Simulation summary

monoclinic MnSeO₃ (space group No. 14); HSE06; electronic dielectric constant 3.18; RI 1.78; n_max − n_min 0.058; sub-bandgap reflectance 0.079; electronic polarizability 7.53 Å³ per formula unit
cubic TlAlO₂ (space group No. 227); HSE06; electronic dielectric constant 4.52; RI 2.13; n_max − n_min 0.000; sub-bandgap reflectance 0.130; electronic polarizability 8.24 Å³ per formula unit
rhombohedral YWN₃ (space group No. 161); HSE06; electronic dielectric constant 9.73; RI 3.12; n_max − n_min 0.423; sub-bandgap reflectance 0.265; electronic polarizability 10.9 Å³ per formula unit
trigonal Ag₂CrS₂F (space group No. 164); r2SCAN and PBEsol+U; electronic dielectric constant 12.9; lattice contribution to the static dielectric constant 10.6; RI 3.60; n_max − n_min 0.734; sub-bandgap reflectance 0.319; electronic polarizability 18.8 Å³ per formula unit
triclinic SrV₂(P₂O₇)₂ (space group No. 2); HSE06; electronic dielectric constant 2.90; RI 1.70; n_max − n_min 0.056; sub-bandgap reflectance 0.068; electronic polarizability 24.0 Å³ per formula unit
monoclinic AlNbO₄; r2SCAN; electronic dielectric constant 3.83; lattice contribution to the static dielectric constant 7.34; RI 1.96; n_max − n_min 0.090; sub-bandgap reflectance 0.105; electronic polarizability 8.20 Å³ per formula unit
monoclinic FeCrO₄F (space group No. 15); r2SCAN+U and HSE06; electronic dielectric constant 4.14; lattice contribution to the static dielectric constant 8.25; RI 2.04; n_max − n_min 0.252; sub-bandgap reflectance 0.116; electronic polarizability 11.3 Å³ per formula unit
hexagonal LaSiO₃F (space group No. 190); r2SCAN; electronic dielectric constant 3.11; lattice contribution to the static dielectric constant 8.51; RI 1.76; n_max − n_min 0.001; sub-bandgap reflectance 0.076; electronic polarizability 7.78 Å³ per formula unit
orthorhombic AgTeO₂(NO₃) (space group No. 60); HSE06; electronic dielectric constant 3.71; RI 1.93; n_max − n_min 0.136; sub-bandgap reflectance 0.100; electronic polarizability 11.9 Å³ per formula unit
monoclinic SmEr₃S₆ (space group No. 11); r2SCAN; electronic dielectric constant 6.36; lattice contribution to the static dielectric constant 9.24; RI 2.52; n_max − n_min 0.043; sub-bandgap reflectance 0.187; electronic polarizability 35.1 Å³ per formula unit
orthorhombic NaCu₂NbS₄ (space group No. 40); HSE06; electronic dielectric constant 4.45; RI 2.11; n_max − n_min 0.256; sub-bandgap reflectance 0.127; electronic polarizability 24.4 Å³ per formula unit
orthorhombic CsGdZnSe₃ (space group No. 63); HSE06; electronic dielectric constant 4.94; RI 2.22; n_max − n_min 0.294; sub-bandgap reflectance 0.144; electronic polarizability 24.5 Å³ per formula unit
Bi2W2O9 (space group Pbcn); r2SCAN; electronic dielectric constant 5.58; lattice contribution to the static dielectric constant 34.9; RI 2.36; n_max − n_min 0.117; sub-bandgap reflectance 0.164; electronic polarizability 25.5 Å³ per formula unit
Zr3WN6 (space group Cmc21); r2SCAN; electronic dielectric constant 8.71; lattice contribution to the static dielectric constant 16.7; RI 2.95; n_max − n_min 0.197; sub-bandgap reflectance 0.244; electronic polarizability 21.5 Å³ per formula unit
orthorhombic BaGdCuSe₃ (space group No. 63); HSE06; electronic dielectric constant 6.43; RI 2.54; n_max − n_min 0.150; sub-bandgap reflectance 0.189; electronic polarizability 23.8 Å³ per formula unit
orthorhombic MgAlCrS₄ (space group No. 74); HSE06; electronic dielectric constant 5.78; RI 2.40; n_max − n_min 0.141; sub-bandgap reflectance 0.170; electronic polarizability 19.3 Å³ per formula unit